{"formula": "RbAgHfTe₃", "sg": "P2₁/m, no. 11", "xc": "HSE", "largest principal value of the lattice thermal conductivity tensor at 300 K (HSE06, phonon BTE) [W/mK]": 1.32, "increase in lattice thermal conductivity on isotopic purification at 300 K (HSE06) [%]": 0.24}